When Hg4SSe2Te in P-4m2 is calculated with PET-OMat-S (machine-learned potential), the isotropic shear modulus μ (Hill approximation) is 13.68 GPa, the Young's modulus E in the Hill approximation is 36.81 GPa, the elastic stiffness coefficient c11 is 64.24 GPa, the elastic stiffness coefficient c12 is 21.06 GPa, the elastic stiffness coefficient c13 is 34.91 GPa and the elastic stiffness coefficient c33 is 47.33 GPa. When Nb4InGaC2 in P-6m2 is calculated with r2SCAN, the resistivity ρ at 300 K is 28.0 μΩ cm. When Ba2CaRuS6 in I4/m is calculated with PBEsol, the heat of formation is -1.25 eV atom⁻¹. When CdBe4S4Se in I-4m2 is calculated with MS2 (remark: doubtful), the electron effective mass m* is 0.42 m₀. When TiAgNiAl in F-43m is calculated with r2SCAN, the V/N is 14.5 Å^3/atom. We ran r2SCAN on L12 TiIr3 in Pm-3m and found that its dimensionless electron–phonon coupling λ_el-ph is 0.435 and its mean free path l_e of conduction electrons at 300 K is 7.539 nm. When SmYO2Br2 in Imma is calculated with PBEsol, the heat of formation is -2.89 eV atom⁻¹. We ran optB88-vdW on RbInS2 in I4/mcm and found that its computed band gap is 2.05 eV. We ran r2SCAN on CdGeP2 in I-42d (in the CdGeAs2 lattice) and found that its average nearest-neighbor distance is 2.486 Å and its average distance from the P site to its 4 nearest neighbors is 2.549 Å. When PdAgNiSn2 in P3m1 is calculated with HSE06, the DOS near E_F (about ±0.2 eV) is 0.249 states/eV per atom. We ran TASK on tetragonal Mn3Ga and found that its magnetization M is 0.88 Bohr magnetons per atom. In experiments on it, the saturation moment per atom is 0.25 μB (tetragonal D0_22, approximate value). When Ta2IrPtCu2Al2 in P-4m2 is calculated with PBEsol, the heat of formation is -0.44 eV atom⁻¹.